DFT results

## AlN, layered hexagonal, buckling suppressed by constraint, Fe dopant on 4.17% of cation sites, stress-free, Al46Fe2N48 SQS supercell, one configuration
DFT (LDA) results
remark: not checked against measurements
lattice constant a: 3.284 Å
lattice constant c: 4.085 Å

## GaN, layered hexagonal, buckling suppressed by constraint, Cr dopant on 16.7% of cation sites, stress-free, Ga40Cr8N48 SQS supercell, one configuration
r2SCAN+rVV10 results
remark: not checked against measurements
lattice constant a: 3.345 Å
lattice constant c: 4.523 Å

## polar orthorhombic (Pca21) Hf0.75Zr0.25O2 with Mg on 3.12% of the cation sites and compensating vacancies on 1.56% of the O sites, stress-free, one quasi-random Hf23Zr8MgO63 cell
DFT-r2SCAN results
remark: not checked against measurements
lattice constant a: 5.248 Å
lattice constant b: 5.038 Å
lattice constant c: 5.079 Å

## Zn0.67Mg0.33O, layered hexagonal, buckling suppressed by constraint, Ca dopant on 4.17% of cation sites, stress-free, Zn30Mg16Ca2O48 SQS supercell, one configuration
DFT-r2SCAN results
remark: not checked against measurements
lattice constant a: 3.469 Å
lattice constant c: 4.367 Å

## Sr4Zr3O10 in the Ruddlesden-Popper structure, epitaxial (001) film at 0% misfit strain, P21/c symmetry, axes referred to the undistorted Ruddlesden-Popper cell, a ≤ b
r2SCAN+rVV10 results
remark: not checked against measurements; the Ruddlesden-Popper cell can't hold tilts that may lower it
lattice constant a: 4.107 Å
lattice constant b: 4.107 Å
lattice constant c: 29.092 Å
volume per formula unit: 245.32 Å³
mean bond angle at the anions that join octahedra: 157.0 degrees
largest deviation of a cell angle from 90°: 0.3 degrees

## perovskite CaTiO3 with 4 K for Ca and 4 Ta for Ti in 8 formula units, one quasi-random cell, stress-free, space group P1, pseudocubic axes a ≤ b ≤ c
r2SCAN+rVV10 results
remark: not checked against measurements
lattice constant a: 3.903 Å
lattice constant b: 3.909 Å
lattice constant c: 3.913 Å
volume per formula unit: 59.70 Å³

## La/Mo co-substituted Pca2₁ HfO2 (La on 12.5% of cation sites, Mo on 6.25% of cation sites), stress-free, Hf26La4Mo2O64 SQS supercell, one configuration
DFT-HSE06 results
remark: not checked against measurements
lattice constant a: 5.363 Å
lattice constant b: 5.118 Å
lattice constant c: 5.140 Å

## perovskite BaTiO3 with 1 Mg substituting for Ti and 1 O vacancy per 8 formula units, most favorable arrangement found, cell and ions relaxed, space group Cm (No. 8), referred to pseudo-cubic axes a ≤ b ≤ c
r2SCAN+rVV10 results
remark: not checked against measurements
lattice constant a: 3.988 Å
lattice constant b: 3.988 Å
lattice constant c: 4.053 Å
volume per formula unit: 64.46 Å³
mean bond angle at the anions that join octahedra: 172.5 degrees
largest deviation of a cell angle from 90°: 0.1 degrees